Simulation summary

1. reaction Ti(N(CH3)2)2(NH3)(Cp)* → Ti(N(CH3)2)2(NH2)(Cp)* + H* on N/Ti-terminated TiN(100): harmonic transition-state theory on r²SCAN+rVV10//rev-vdW-DF2 (remark: the same calculation in rev-vdW-DF2 missed its lab check on barriers; the barrier may be too low, as DFT didn't follow the whole path) log10 k<sub>fwd</sub> (s⁻¹) at 200 °C 4.0, log10 k<sub>fwd</sub> (s⁻¹) at 300 °C 5.4, log10 k<sub>fwd</sub> (s⁻¹) at 400 °C 6.4, log10 of the reverse rate coefficient in s⁻¹ per surface site at 300 °C, for unit coverages of the reacting species -0.7
2. the reaction AlCpI* → Al(Cp)* + I* on Al-terminated Al3Ta(110): harmonic transition-state theory on optB88-vdW//rev-vdW-DF2 (remark: the same calculation in rev-vdW-DF2 missed its lab check on barriers) log10 k<sub>fwd</sub> (s⁻¹) at 200 °C 10.0, log10 k<sub>fwd</sub> (s⁻¹) at 300 °C 10.5, log10 k<sub>fwd</sub> (s⁻¹) at 400 °C 10.9, log10 of the reverse rate coefficient in s⁻¹ per surface site at 300 °C, for unit coverages of the reacting species 11.9
3. reaction Ru(CH2CHCH2)2(cod)* + O* → Ru(CH2CHCH2)(cod)* + CH2CHCH2O* on Ru(0001), cod: 1,5-cyclooctadiene: harmonic transition-state theory on optB88-vdW//rev-vdW-DF2 (remark: the same calculation in rev-vdW-DF2 missed its lab check on barriers; only an estimate, as no saddle converged) log10 of the forward rate constant in site⁻¹ s⁻¹ at 200 °C and unit coverages -2.0, log10 of the forward rate constant in site⁻¹ s⁻¹ at 300 °C and unit coverages 0.6, log10 of the forward rate constant in site⁻¹ s⁻¹ at 400 °C and unit coverages 2.4, log10 of the reverse rate coefficient in s⁻¹ per surface site at 300 °C, for unit coverages of the reacting species -10.4
4. H<sub>2</sub> dissociation (H<sub>2</sub>* → 2 H*) on Mo(110) with 1.1 preadsorbed C<sub>6</sub>H<sub>6</sub> per nm², supercell area of 1.75 nm²: harmonic transition-state theory on RPBE//rev-vdW-DF2 log10 k<sub>fwd</sub> (s⁻¹) at 200 °C 13.0, log10 k<sub>fwd</sub> (s⁻¹) at 300 °C 13.1, log10 k<sub>fwd</sub> (s⁻¹) at 400 °C 13.1, log10 of the reverse rate coefficient in s⁻¹ per surface site at 300 °C, for unit coverages of the reacting species 5.1, decadic logarithm of the reactive sticking coefficient at 300 °C in the absence of blocking by the layer -0.2
5. reaction SiH2I2* → SiH2I* + I* on Si-terminated PtSi(011) (axes b < a < c) precovered with 3.8 CH2CHCH2 per nm², supercell area of 1.58 nm²: harmonic transition-state theory on optB88-vdW//rev-vdW-DF2 (remark: the same calculation in rev-vdW-DF2 missed its lab check on clean surfaces' barriers; the barrier may be too high, as the path starts above the reactants' lowest state) log10 k<sub>fwd</sub> (s⁻¹) at 200 °C 3.9, log10 k<sub>fwd</sub> (s⁻¹) at 300 °C 5.4, log10 k<sub>fwd</sub> (s⁻¹) at 400 °C 6.5, log10 of the reverse rate coefficient in s⁻¹ per surface site at 300 °C, for unit coverages of the reacting species -3.2, decadic logarithm of the reactive sticking coefficient at 300 °C in the absence of blocking by the layer -5.6
6. the reaction AlH3Cl* → AlH2Cl* + H* on Al/Sc-terminated Al3Sc(111): harmonic transition-state theory on RPBE//rev-vdW-DF2 (remark: the saddle has no imaginary mode on a rigid slab; the saddle is mainly another motion than the bond's breaking) log10 k<sub>fwd</sub> (s⁻¹) at 200 °C 12.5, log10 k<sub>fwd</sub> (s⁻¹) at 300 °C 12.3, log10 k<sub>fwd</sub> (s⁻¹) at 400 °C 12.2, log10 of the reverse rate coefficient in s⁻¹ per surface site at 300 °C, for unit coverages of the reacting species 8.4
7. BF<sub>2</sub>(a) → BF(a) + F(a) on the W(110) facet: harmonic transition-state theory on RPBE//rev-vdW-DF2 log10 k<sub>fwd</sub> (s⁻¹) at 200 °C 8.7, log10 k<sub>fwd</sub> (s⁻¹) at 300 °C 9.4, log10 k<sub>fwd</sub> (s⁻¹) at 400 °C 9.9, log10 of the reverse rate coefficient in s⁻¹ per surface site at 300 °C, for unit coverages of the reacting species 4.7
8. reaction cyclo[CH(SiCl2)CHCHCHCH]* → cyclo[CH(SiCl)CHCHCHCH]* + Cl* on Si-terminated hexagonal MoSi2(10-11): harmonic transition-state theory on RPBE//rev-vdW-DF2 log10 k<sub>fwd</sub> (s⁻¹) at 200 °C 10.8, log10 k<sub>fwd</sub> (s⁻¹) at 300 °C 11.1, log10 k<sub>fwd</sub> (s⁻¹) at 400 °C 11.4, log10 of the reverse rate coefficient in s⁻¹ per surface site at 300 °C, for unit coverages of the reacting species 8.4
9. fragmentation of adsorbed Mo(CO)4 into Mo(CO)3 and CO adspecies on Si-terminated Mo3Si(110): harmonic transition-state theory on r²SCAN+rVV10//rev-vdW-DF2 (remark: the same calculation in rev-vdW-DF2 missed its lab check on barriers; no saddle, as the path falls straight to the products) log10 k<sub>fwd</sub> (s⁻¹) at 200 °C 8.4, log10 k<sub>fwd</sub> (s⁻¹) at 300 °C 9.1, log10 k<sub>fwd</sub> (s⁻¹) at 400 °C 9.6, log10 of the reverse rate coefficient in s⁻¹ per surface site at 300 °C, for unit coverages of the reacting species 1.8
10. the reaction BH2F* → BHF* + H* on Rh(211): harmonic transition-state theory on r²SCAN+rVV10//rev-vdW-DF2 (remark: the same calculation in rev-vdW-DF2 missed its lab check on barriers; the slab's lower magnetic state isn't used; further bonds break past the saddle) log10 k<sub>fwd</sub> (s⁻¹) at 200 °C 7.6, log10 k<sub>fwd</sub> (s⁻¹) at 300 °C 8.8, log10 k<sub>fwd</sub> (s⁻¹) at 400 °C 9.6, log10 of the reaction probability per gas-surface collision at 300 °C 0.0
11. *Al(N(CH<sub>3</sub>)<sub>2</sub>)(acac) → *Al(acac) + *N(CH<sub>3</sub>)<sub>2</sub> over IrAl(110) (Al/Ir termination, acac = acetylacetonate), acac: acetylacetonate: harmonic transition-state theory on rev-vdW-DF2 (remark: this method missed its lab check on barriers) log10 k<sub>fwd</sub> (s⁻¹) at 200 °C 0.7, log10 k<sub>fwd</sub> (s⁻¹) at 300 °C 2.7, log10 k<sub>fwd</sub> (s⁻¹) at 400 °C 4.2, log10 of the reverse rate coefficient in s⁻¹ per surface site at 300 °C, for unit coverages of the reacting species 6.9
12. reaction Rh(Cp)* → Rh(cyclo[CCHCHCHCH])* + H* on Si-terminated MnP-type RhSi(011) (axes b < a < c): harmonic transition-state theory on rev-vdW-DF2 (remark: this method missed its lab check on barriers; the barrier may be too low, as DFT didn't follow the whole path) log10 k<sub>fwd</sub> (s⁻¹) at 200 °C -4.0, log10 k<sub>fwd</sub> (s⁻¹) at 300 °C -1.1, log10 k<sub>fwd</sub> (s⁻¹) at 400 °C 0.9, log10 of the reverse rate coefficient in s⁻¹ per surface site at 300 °C, for unit coverages of the reacting species 2.2